First-principles data

formula, case, functional, remark, result
gas-phase reaction cyclo[CH2CH2CH2CH2CH2CH2CH2CH2] → cyclo[CH2CH2CH2CH2CH2CH2CHCH] + H2, -, RPBE//PBE0-D3(BJ), not checked against measurements, "heat of reaction, ΔH, at 298 K 93.6 kJ mol⁻¹"
gas-phase reaction Al(CH3CH(CH2)CH3)2(CH2CHCH2) → Al(CH3CH(CH2)CH3)(CH2CHCH2)(CH3) + CH3CHCH2, -, CCSD(T)//PBE0-D3(BJ), not checked against measurements, "heat of reaction, ΔH, at 298 K 73.9 kJ mol⁻¹"
gas-phase reaction P(OiPr)3 + NH3 → P(NH2)(OiPr)2 + iPrOH, -, CCSD(T)//PBE0-D3(BJ), not checked against measurements, ΔrH(298 K) 45.4 kJ mol⁻¹
gas-phase reaction (CH3)2NNH2 → CH3NNH2 + CH3, -, RPBE//PBE0-D3(BJ), not checked against measurements, "heat of reaction, ΔH, at 298 K 216.8 kJ mol⁻¹"
gas-phase reaction Mo(PhEt)2 → Mo(PhEt) + PhEt, PhEt: ethylbenzene, ωB97M-V//PBE0-D3(BJ), "not checked against measurements; unsure, as CCSD(T) disagrees", "heat of reaction, ΔH, at 298 K 341.3 kJ mol⁻¹"
gas-phase reaction Al(CH3CH(CH2)CH3)2(CH3O) → Al(CH3CH(CH2)CH3)2 + CH3O, -, CCSD(T)//PBE0-D3(BJ), not checked against measurements, "heat of reaction, ΔH, at 298 K 490.1 kJ mol⁻¹"
gas-phase reaction MoOCl4 + HOSiH2OSiH2OH → Mo(OSiH2OSiH2OH)(OH)Cl4, second reactant: a molecular model of a pair of neighbouring silanols; surface modeled: silica, r²SCAN-D4//ωB97X-D3(BJ), not checked against measurements, reaction enthalpy ΔH_r (298 K) -9.0 kJ mol⁻¹
the gas-phase ligand exchange SiCl(CH3)3 + Al(CH3)3 → Si(CH3)4 + Al(CH3)2Cl, -, r²SCAN-D4//ωB97X-D3(BJ), not checked against measurements, reaction enthalpy ΔH_r (298 K) -61.1 kJ mol⁻¹
gas-phase reaction Hf(N(CH3)2)3Cp + SiH3NHSiH3 → Hf(N(SiH3)2)(N(CH3)2)2Cp + HN(CH3)2, second reactant: a molecular model of an imide bridge; surface modeled: silicon nitride, ωB97M-V//ωB97X-D3(BJ), not checked against measurements, reaction enthalpy ΔH_r (298 K) -38.9 kJ mol⁻¹; reaction Gibbs energy Δ_rG at 100 °C and 1 bar -27.4 kJ mol⁻¹; reaction Gibbs energy Δ_rG at 200 °C and 1 bar -25.0 kJ mol⁻¹; reaction Gibbs energy Δ_rG at 300 °C and 1 bar -22.6 kJ mol⁻¹; reaction Gibbs energy Δ_rG at 400 °C and 1 bar -20.3 kJ mol⁻¹
the gas-phase abstraction MoO2I2 + SiCl3 → MoO2I + SiCl3I, -, CCSD(T)//ωB97X-D3(BJ), the same calculation in ωB97M-V missed its lab check on transition metals' reaction enthalpies, reaction enthalpy ΔH_r (298 K) -21.3 kJ mol⁻¹
gas-phase reaction SiF2(CH3)2 → SiF2(CH2)(CH3) + H, -, CCSD(T)//PBE0-D3(BJ), not checked against measurements, "heat of reaction, ΔH, at 298 K 426.7 kJ mol⁻¹"
gas-phase reaction TaCl4(NEtMe) → TaHCl4 + MeN=CHMe, -, ωB97M(2)//PBE0-D3(BJ), not checked against measurements, ΔrH(298 K) 200.4 kJ mol⁻¹
gas-phase ligand exchange Ni(CH2CHCH2)Cp + Al(CH3)3 → Ni(CH3)Cp + Al(CH2CHCH2)(CH3)2, -, r²SCAN-D4//ωB97X-D3(BJ), not checked against measurements, reaction enthalpy ΔH_r (298 K) 135.4 kJ mol⁻¹
gas-phase reaction RuCl3 → RuCl2 + Cl, -, optB88-vdW//PBE0-D3(BJ), not checked against measurements; spin-orbit coupling is treated only roughly, "heat of reaction, ΔH, at 298 K 291.7 kJ mol⁻¹"
gas-phase reaction SiH3(SMe) → SiH2 + MeSH, -, PBE0-D3(BJ), not checked against measurements, ΔrH(298 K) 291.4 kJ mol⁻¹; entropy of reaction at 298 K and 1 bar 150 J/(mol K)
gas-phase reaction SiCl3OCH(CH3)2 → SiCl3OCHCH3 + CH3, -, optB88-vdW//PBE0-D3(BJ), not checked against measurements, "heat of reaction, ΔH, at 298 K 354.8 kJ mol⁻¹"